Computed values

ordered LiBr0.75Cl0.25 (Pm-3m, No. 221), tellurium atom occupying a bromine lattice site (Te_Br), on 1 of 12 sublattice sites by PBE+D3(BJ) => cell spin magnetic moment 1 μB, max. atomic spin moment ms 0.380 μB
ordered Mg0.5Zn0.5O (P-6m2, No. 187), nitrogen atom occupying an oxygen lattice site (N_O) (next to 3 Mg and 2 Zn), doped with 25% nitrogen by SCAN => cell spin magnetic moment 1 μB, max. atomic spin moment ms 0.211 μB
K3Ta2NbO9 (P4/mmm, No. 123), neutral oxygen monovacancy (V_O) (site 2 of 4), 30-atom host supercell by PBE (remark: doubtful: the moment doesn't fit the electron count, so bands are partly filled on this k-mesh) => cell spin magnetic moment 0.932 μB, max. atomic spin moment ms 0.127 μB
SiCO4 (P21, No. 4), gallium atom occupying a carbon lattice site (Ga_C), on 1 of 4 sublattice sites by WC => cell spin magnetic moment 1 μB, max. atomic spin moment ms 0.169 μB
GaAl2BN4 (Aem2, No. 39), neutral nitrogen self-interstitial (N_i), 32-atom host supercell by PBE => cell spin magnetic moment 1 μB, max. atomic spin moment ms 0.455 μB
BST50 (BaSrTi2O6) (Amm2, No. 38), nitrogen atom occupying an oxygen lattice site (N_O) (site 2 of 4), doped with 8.33% nitrogen by PBE => cell spin magnetic moment 1 μB
1T-hafnium disulfide, neutral interstitial hydrogen (H_i), 27-atom host supercell by optB88-vdW (remark: doubtful) => cell spin magnetic moment 0.209 μB, max. atomic spin moment ms 0.019 μB
β-silicon nitride, carbon atom occupying a nitrogen lattice site (C_N) (site 2 of 2), on 1 of 16 sublattice sites by LDA => cell spin magnetic moment 1 μB, max. atomic spin moment ms 0.704 μB
ordered MgS0.25Se0.75 (Pm, No. 6), antimony atom occupying a sulfur lattice site (Sb_S), on 1 of 4 sublattice sites by PBEsol => cell spin magnetic moment 1 μB, max. atomic spin moment ms 0.261 μB
WMoSSe3 (P3m1, No. 156), neutral tungsten monovacancy (V_W), 24-atom host supercell by r2SCAN+D3(BJ) (remark: doubtful: the moment doesn't fit the electron count, so bands are partly filled on this k-mesh) => cell spin magnetic moment 1.125 μB, max. atomic spin moment ms 0.092 μB
ordered Cd0.5Zn0.5Te (P3m1, No. 156), manganese atom occupying a zinc lattice site (Mn_Zn), on 1 of 9 sublattice sites by PBE => cell spin magnetic moment 5.001 μB, max. atomic spin moment ms 4.220 μB
6H-zinc sulfide, neutral zinc monovacancy (V_Zn) (site 3 of 3), 36-atom host supercell by LDA => cell spin magnetic moment 0.001 μB, max. atomic spin moment ms 0.000 μB